First-principles data

ordered Hf0.5Zr0.5O2 in Pc, monoclinic, Mn_Hf center, polar orthorhombic phase, Hf and Zr in alternate (001) planes, charge +1, spin 2, about C1 symmetry, nucleus: O with 1 Mn at 1.97 Å, 1 Zr at 2.41 Å and 1 Hf at 2.51 Å, 1.97 Å from the atom with the most spin | HSE06 (remark: a state with opposed spins is lower; the ground state is unsure) | smallest-magnitude principal value of the ¹⁷O hyperfine tensor: 15.5 MHz | intermediate-magnitude principal value of the ¹⁷O hyperfine tensor: 20.2 MHz | ¹⁷O principal hyperfine coupling constant (largest in magnitude): -73.1 MHz | core contribution to the ¹⁷O Fermi contact term: 26.0 MHz